Q: What does DFT-HSE06 give for interstitial Ag in MgZnSe2 (P-4m2) (an ordered alloy)?
A: The distance from the Ag atom to its nearest neighbour, Se (charge +1) is 2.63 Å.

Task: estimate the r2SCAN+rVV10 result for Ag on Sb's site in orthorhombic Sb2Se3 (Pnma) (on the 4c site with 6 Se neighbours at a mean 2.95 Å).
Answer: distance from the Ag atom to its nearest neighbour, Se (charge -2) 2.65 Å and displacement of the Ag atom from the lattice site (charge -2) 0.69 Å

Task: estimate the r2SCAN+rVV10 result for Ag_Ge in cristobalite-like germanium diselenide (#122) (remark: this charge state isn't settled).
Answer: distance from the Ag atom to its nearest neighbour, Se (charge 0) 2.48 Å, displacement of the Ag atom from the lattice site (charge 0) 1.87 Å, distance from the Ag atom to its nearest neighbour, Se (charge -1) 2.50 Å, displacement of the Ag atom from the lattice site (charge -1) 1.73 Å, distance from the Ag atom to its nearest neighbour, Se (charge -2) 2.56 Å and displacement of the Ag atom from the lattice site (charge -2) 0.02 Å